Compound; Symmetry; Case; Theory; Remark; Result; lab value
trigonal Br6CdSbTl; P312; -; HSE; -; "cell length a 7.243 Å; lattice parameter c 7.395 Å; crystallographic density Dx 4.537 g cm⁻³; avg. NN distance rNN 2.864 Å; closest atom–atom distance 2.796 Å"; -
AcLaS4; Cm; (010) surface, 7.7 Å film; HSE; -; ionization potential 4.90 eV; -
orthorhombic S4SnV(110) surface; Imma; 9.8 Å thick; HSE; doubtful; workfunction 5.83 eV; -
Ta4CoSi; I422; -; r²SCAN; -; ΔEf -0.43 eV/atom; -
Sc2Hf2Ir3; C2/m; -; DFT-LDA; -; D(E) averaged from about 0.4 eV below to about 0.4 eV above EF 0.415 states/eV per atom; -
monoclinic AuBaS3Sc(010) surface; P21/m; 5.9 Å thick; MACE-MPA-0 (machine-learned potential); -; surface energy per unit area 0.59 J/m2; -
La3Pd4Zn4; C2/m; Ge substituting for Zn, 1 in 12; HSEsol; -; D(E) averaged from about 0.4 eV below to about 0.4 eV above EF 0.443 states/eV per atom; -
monoclinic Mo3SSe4Te; Cm; -; r²SCAN+D3(BJ); -; "crystallographic density Dx 6.701 g cm⁻³; avg. NN distance rNN 2.503 Å; cell length a 13.36 Å; lattice parameter b 3.322 Å; lattice parameter c 10.18 Å; β (conventional cell) 123.1 degrees"; -
purple plague (Al2Au); -; -; HSE; -; D(E) averaged from about 0.4 eV below to about 0.4 eV above EF 0.251 states/eV per atom; -
LiNbO3-type O3TiZn; R3c; Zn-site Rh (RhZn), 1-in-8 replacement; HSE; doubtful: the run may have ended in a false, metastable or unconverged electronic or spin state; "calculated largest eigenvalue gap in the neighborhood of the Fermi level 2.665 eV; calculated highest occupied to lowest unoccupied eigenvalue gap 0.000 eV; maximum atom-resolved spin moment 0.543 μ_B"; undoped O3TiZn (R-3): band gap 3.1 eV
Sr3TaGa2O9; P-3m1; Si substituting for Ga, 1 in 4; PET-OMat-S (machine-learned potential); -; substitutional energy -4.28 eV; -
rhombohedral S2Ta; R-3m; Ta-site Ag (AgTa), 1-in-8 replacement; r²SCAN+D3(BJ); -; D(E) averaged from about 0.4 eV below to about 0.4 eV above EF 0.447 states/eV per atom; -
orthorhombic MoS8Ti2W; Pmm2; neutral S-site vacancy (VS) (next to 2 Mo and 1 Ti), supercell size: 24 atoms; DFT-LDA; -; D(E) averaged from about 0.4 eV below to about 0.4 eV above EF 0.488 states/eV per atom; -
MgCdHg2Te4; R3m; Zn substituting for Cd, 1 in 4; HSE; doubtful: it includes the strain energy of another functional's geometry; substitutional energy 0.03 eV; -
rhombohedral AuRh3Y2; R-3m; neutral antisite Y on the Au sublattice (YAu), 24 atoms per supercell, pure elements as reference; r²SCAN+SOC; -; formation energy E_f 1.31 eV; -
orthorhombic Co6TaW; Pmm2; -; HSE; -; "D(E) averaged from about 0.4 eV below to about 0.4 eV above EF 0.440 states/eV per atom; electron spin polarization in an energy window around EF -18.08 %; maximum atom-resolved spin moment 1.576 μ_B"; -